Calculated properties

1. decomposition of N$_2$H$_4$* to NH$_2$NH* + H* on the (10$\bar{1}$5) surface of ruthenium precovered with ethylbenzene at 1.8 molecules per square nanometer, 1.69 nm² cell, PhEt: ethylbenzene: r2SCAN+rVV10//rev-vdW-DF2 (remark: the same calculation in rev-vdW-DF2 missed its lab check on clean surfaces' barriers; the clean surface's cell may differ in width) ΔE$_{TS}$ relative to the clean surface (gas-phase reference for both) 0.67 eV
2. reaction Rh(acac)(cod)* → Rh(CH3C(O)CHC(CH2)O)(cod)* + H* on Rh(111) precovered with 15.9 Zn per nm², 1.57 nm² cell, acac: acetylacetonate, cod: 1,5-cyclooctadiene: RPBE//rev-vdW-DF2 (remark: it binds differently on the clean surface) ΔE$_{TS}$ relative to the clean surface (gas-phase reference for both) 1.89 eV
3. decomposition of Co(CO)$_4$* to Co(CO)$_3$* + CO* on the (100) face of CoSi terminated by both cobalt and silicon and carrying 20.5 Co adatoms per square nanometer, A = 1.17 nm²: optB88-vdW//rev-vdW-DF2 (remark: the same calculation in rev-vdW-DF2 missed its lab check on clean surfaces' barriers; the clean surface's value is doubtful) ΔE$_{TS}$ relative to the clean surface (gas-phase reference for both) -1.51 eV
4. SiH$_3$Cl* → SiH$_3$* + Cl* on Ni/Si-terminated NiSi(111) with 0.6 iPr-dad per nm², 1.54 nm² cell, iPr-dad: 1,4-diisopropyl-1,4-diazabutadiene: RPBE//rev-vdW-DF2 (remark: the clean surface was searched harder than the layer; the saddle is mainly another motion than the bond's breaking; the clean surface's cell may differ in width; further bonds break past the saddle) ΔE$_{TS}$ relative to the clean surface (gas-phase reference for both) -0.44 eV
5. reaction Al(CH3)2Cl* → Al(CH3)2* + Cl* on Al-terminated RuAl(100) precovered with 1.9 chd per nm², 1.61 nm² cell, chd: 1,3-cyclohexadiene: r2SCAN+rVV10//rev-vdW-DF2 (remark: the same calculation in rev-vdW-DF2 missed its lab check on clean surfaces' barriers; the clean surface's cell may differ in width) ΔE$_{TS}$ relative to the clean surface (gas-phase reference for both) -0.06 eV
6. surface reaction MoO$_2$I$_2$(ads) + Al(ads) → MoO$_2$I(ads) + AlI(ads) on Mo(110) bearing 14.3 preadsorbed Al per nm², A = 1.12 nm²: r2SCAN+rVV10//rev-vdW-DF2 (remark: the same calculation in rev-vdW-DF2 missed its lab check on clean surfaces' barriers; only an estimate, as no saddle converged) ΔE$_{TS}$ relative to the clean surface (gas-phase reference for both) 2.41 eV
7. Si$_2$Cl$_6$* → 2 SiCl$_3$* reaction on silicon-terminated tetragonal MoSi$_2$(112) precovered with 19.4 molybdenum atoms per nm², A = 1.24 nm²: RPBE//rev-vdW-DF2 (remark: the clean surface's value is doubtful; only an estimate, as no saddle converged; a reactant or product has no intact minimum; it binds differently on the clean surface) ΔE$_{TS}$ relative to the clean surface (gas-phase reference for both) -1.30 eV
8. Si$_2$H$_6$* + Cl* → SiH$_3$SiH$_2$* + HCl* at the Si-terminated (10$\bar{1}$2) facet of NbSi$_2$ with 9.1 Cl per nm² already preadsorbed, A = 1.53 nm²: optB88-vdW//rev-vdW-DF2 (remark: the same calculation in rev-vdW-DF2 missed its lab check on clean surfaces' barriers; the layer has a lower arrangement that the search missed; the barrier may be too high, as the path starts above the reactants' lowest state; the surface itself rearranges; the layer rearranges into a higher form than its reference, and a lower one may exist; the search may have missed a lower arrangement of the layer; may include a further rebuilding of the surface; it binds differently on the clean surface) ΔE$_{TS}$ relative to the clean surface (gas-phase reference for both) 1.80 eV
9. the reaction Si3H8* → SiH3SiH2SiH2* + H* on Si-terminated Mo3Si(110) precovered with 14.8 F per nm², 1.35 nm² cell: r2SCAN+rVV10//rev-vdW-DF2 (remark: the same calculation in rev-vdW-DF2 missed its lab check on clean surfaces' barriers; the layer has a lower arrangement that the search missed; the surface itself rearranges; counts from the reactant's rearranged layer; the top may be too high, as its layer is in a higher form than the reactant's; may include a further rebuilding of the surface; it binds differently on the clean surface) ΔE$_{TS}$ relative to the clean surface (gas-phase reference for both) 2.04 eV
10. reaction Ir(EtCp)(chd)* + O* → Ir(cyclo[C(CHCH3)CHCHCHCH])(chd)* + OH* on Ir(211) precovered with 7.7 O per nm², 1.82 nm² cell, chd: 1,3-cyclohexadiene: RPBE//rev-vdW-DF2 (remark: the clean surface's cell may differ in width) ΔE$_{TS}$ relative to the clean surface (gas-phase reference for both) 4.87 eV
11. WOF$_4$(ads) → WF$_4$(ads) + O(ads) on WSi$_2$(112) (tetragonal, Si termination, H precoverage 7.2 nm⁻²), A = 1.24 nm²: optB88-vdW//rev-vdW-DF2 (remark: the same calculation in rev-vdW-DF2 missed its lab check on clean surfaces' barriers; DFT didn't follow the whole path; it binds differently on the clean surface; the clean surface's value is doubtful) ΔE$_{TS}$ relative to the clean surface (gas-phase reference for both) -0.05 eV
12. the reaction Sc(Me-amd)3* → Sc(CH3NC(CH3)NCH2)(Me-amd)2* + H* on Al/Sc-terminated Al3Sc(111) precovered with 6.9 CH3 per nm², 2.03 nm² cell, Me-amd: N,N'-dimethylacetamidinate: r2SCAN+rVV10//rev-vdW-DF2 (remark: the same calculation in rev-vdW-DF2 missed its lab check on clean surfaces' barriers; it binds differently on the clean surface) ΔE$_{TS}$ relative to the clean surface (gas-phase reference for both) 2.40 eV
13. Si$_3$H$_8$* → SiH$_3$SiH$_2$SiH$_2$* + H* elementary reaction on Si-terminated CoSi$_2$ ((111) facet) with 3.4 ethylcyclopentadienyl groups per nm² preadsorbed, A = 1.49 nm²: RPBE//rev-vdW-DF2 (remark: the layer has a lower arrangement that the search missed; the barrier may be too high, as the path starts above the reactants' lowest state; the clean surface's cell may differ in width; the clean surface's value is doubtful) ΔE$_{TS}$ relative to the clean surface (gas-phase reference for both) 2.13 eV
14. cleavage of SiCl$_4$* into SiCl$_3$* and Cl* on CsCl-structured RuSi(110) with Ru/Si termination and 14.4 preadsorbed Si per nm², A = 0.97 nm²: RPBE//rev-vdW-DF2 (remark: DFT didn't follow the whole path; the clean surface's value is doubtful; it binds differently on the clean surface) ΔE$_{TS}$ relative to the clean surface (gas-phase reference for both) -0.15 eV
15. elementary step SiCl$_4$* → SiCl$_3$* + Cl* on the Cl-precovered (5.2 per nm²) Si-terminated NiSi$_2$(111) surface, A = 1.15 nm²: RPBE//rev-vdW-DF2 (remark: it binds differently on the clean surface) ΔE$_{TS}$ relative to the clean surface (gas-phase reference for both) 0.67 eV
16. reaction Si2H6* + Cl* → SiH3SiH2* + HCl* on Ni-terminated δ-Ni2Si(100) (axes b < a < c) precovered with 5.7 Cl per nm², A = 1.05 nm²: rev-vdW-DF2 (remark: this method missed its lab check on clean surfaces' barriers) ΔE$_{TS}$ relative to the clean surface (gas-phase reference for both) 2.03 eV
17. reaction Cu(hfac)2* → Cu(CF3C(O)CC(CF3)O)(hfac)* + H* on Al-terminated θ-CuAl2(001) precovered with 2.7 C2H5 per nm², 1.83 nm² cell, hfac: hexafluoroacetylacetonate: RPBE//rev-vdW-DF2 (remark: the surface itself rearranges; a lower path, on which other bonds change too, may exist; it binds differently on the clean surface; further bonds break past the saddle) ΔE$_{TS}$ relative to the clean surface (gas-phase reference for both) 2.45 eV